DFT-HSE06 predicts that Be-substituted wurtzite GaN, 12.5% on cation sites, with 4.17% of N sites vacant to compensate (zero external stress, random alloy modelled by one Ga42Be6N46 SQS, no domain walls) (remark: not checked against measurements) has an e33 of 0.72 C/m², an e31 of -0.40 C/m², an e15 of -0.26 C/m² and a piezoelectric stress constant e31,f of a clamped thin film of -0.58 C/m².
r2SCAN+rVV10 predicts that wurtzite AlN with Sc on 16.7% of the cation sites ((0001) film at +3% biaxial strain, one quasi-random Al40Sc8N48 cell, single domain) (remark: not checked against measurements) has an e33 of 2.87 C/m², an e31 of -0.57 C/m², an e15 of -0.09 C/m² and a piezoelectric stress constant e31,f of a clamped thin film of -2.25 C/m².